Computed values

| Compound | Case | Theory | Remark | Thermodynamic transition level (+3/+2) with respect to the valence band maximum of orthorhombic Hf₀.₅Zr₀.₅O₂ [eV] |
|---|---|---|---|---|
| an O vacancy with added 2 H near the interface of orthorhombic Hf0.5Zr0.5O2(100) on amorphous SiO2 | 3.0 Å into the orthorhombic Hf0.5Zr0.5O2 from interface 1 | TASK | one site in one model; a metastable level in HSE06; the passivant doesn't stay bonded at the defect; its depth differs with its charge; the same calculation in HSE06 missed its lab check | 1.26 |